Calculated properties

Compound	Space group	Case	Method	Remark	Result
MoNi9Al2	P4/mmm	-	MACE-MPA-0 (machine-learned potential)	-	elastic constant C44 132.7 GPa; Poisson's ratio (Hill average) 0.288
YTiSi2O7	C2	H substituting for O (site 2 of 4), 4.76% H	DFT (r2SCAN)	-	calculated widest gap near the Fermi level 3.334 eV; calculated gap between filled and empty levels 0.218 eV
Mg2ZrAgAuGa2	P2/m	-	DFT (r2SCAN)	-	density 7.323 g/cm³; mean distance to the nearest neighbour 2.687 Å; lattice constant a 7.615 Å; lattice constant b 4.391 Å; lattice constant c 8.325 Å; β of the conventional cell 107.9 °
Al4In4AsP5Sb2	P1	-	DFT (r2SCAN)	-	hole mass (harmonic mean over directions) 0.224 m_e; energy of mixing from In2Al2P3Sb and In2Al2As3Sb in the Cm structure 5.073 meV/atom
Al5Ti2	C2/m	-	hybrid DFT (HSE06)	doubtful: it includes the strain energy of another functional's geometry	formation energy -0.23 eV per atom
Ga3N2P (100)	Imm2	10.2 Å thick film	r²SCAN+D3(BJ)	-	electron affinity 3.78 eV
Mg8SiGe3	Pm-3m	-	PET-OMat-S (machine-learned potential)	-	formation energy -0.24 eV per atom
Zn4ZrHf	F-43m	neutral Vac_{Zn} center, relative to the pure elements, supercell of 24 atoms	mBEEF	doubtful: it includes the strain energy of another functional's geometry	formation energy 1.81 eV
SnMn2ZnO6	R3	neutral Vac_{Mn} center (site 1 of 2), supercell size: 40 atoms	DFT (r2SCAN)	-	net spin moment of the cell 25 μB; largest spin moment on one atom 3.930 μB
Zr3HfN4	C2/m	C_{N} center (next to 1 Hf and 5 Zr), dopant: C, 25%	DFT (PBEsol)	-	density of states within about 0.4 eV of the Fermi level 0.281 states/eV per atom
Pt2YMg	-	(110)-oriented film, ~7 Å thick	DFT (PBEsol)	doubtful	density of states within about 0.2 eV of the Fermi level 0.301 states/eV per atom
AlOCl (aluminum oxychloride)	-	neutral Vac_{Cl} center in a sheet, supercell size: 24 atoms	DFT-LDA	doubtful	ionization energy 5.74 eV
CdTa2O6 (cadmium metatantalate)	C2/m	-	MACE-MPA-0 (machine-learned potential)	-	volume 13.9 Å³ per atom
La6ZnIn	I4/mmm	-	DFT (r2SCAN)	-	lattice constant a 5.476 Å; lattice constant c 17.56 Å; density 6.392 g/cm³; mean distance to the nearest neighbour 3.403 Å; shortest distance between two atoms 3.325 Å
InRbP	C2/m	-	optPBE-vdW	-	electron effective mass 0.33 electron masses
GaInS3	P61	-	DFT-LDA	doubtful: it includes the strain energy of another functional's geometry	formation energy -0.71 eV per atom